DFT results

With DFT (r2SCAN), we obtain for Al2Ti6N9H2 (P-3m1, no. 164) a volume per atom of 9.5 Å^3/atom. With r²SCAN+rVV10, we obtain for Be2ThB2O7 (Pmn21, no. 31) a volume per atom of 8.3 Å^3/atom. Calculations on Co3SnGe2 (P-62m, no. 189) with DFT (r2SCAN) yield a volume per atom of 14.7 Å^3/atom. With vdW-DF-cx, we obtain for Ge2Se3 (P63/mmc) a volume per atom of 22.1 Å^3/atom.